First-principles data

- wurtzite ZnO, (0001) film at 0% biaxial strain, lowest unconstrained path found for polarization reversal in 48 formula units: PBEsol (remark: not checked against measurements) switching barrier 61.4 meV per formula unit